Calculated properties

At the r²SCAN level, YAg₂SbS₄ (P2/m) shows an average Bader charge of Ag of 0.50 e, an average Bader charge of Y of 2.02 e, an average Bader charge of Sb of 1.27 e and an average Bader charge of S of -1.07 e.